{"compound": "CsNa2BO3", "space_group": "Pmmn", "method": "PET-MAD corrected by r2SCAN, by classical dynamics", "remark": "an upper limit", "base-10 logarithm of the sodium tracer diffusivity D* (or its upper bound) at 600 K and 2% vacancies on the Na sublattice, by MD using a DFT-corrected machine-learning potential [cm²/s]": -7.43, "log₁₀ of the 600 K Na ionic conductivity σ (Na vacancy fraction 2%, may be an upper limit) [log₁₀ of S/cm]": -2.67}
{"compound": "ErF6NaSr", "space_group": "No. 143", "system": "element: Na, temperature: 600, vacancies: 2", "method": "PET-OMat corrected by r2SCAN, by classical dynamics", "remark": "perhaps an upper limit", "base-10 logarithm of the sodium tracer diffusivity D* (or its upper bound) at 600 K and 2% vacancies on the Na sublattice, by MD using a DFT-corrected machine-learning potential [cm²/s]": -5.87}